DFT results

Task: estimate the RPBE-D3(0) on r2SCAN+rVV10 geometries result for a single H2S molecule on a pristine freestanding hexagonal SiO2 bilayer (remark: r2SCAN+rVV10 missed its lab check on the few such cases measured).
Answer: adsorption energy (in its physisorption well, negative if bound) -0.183 eV and energy relative to the free gas (in its well within the opening) 0.503 eV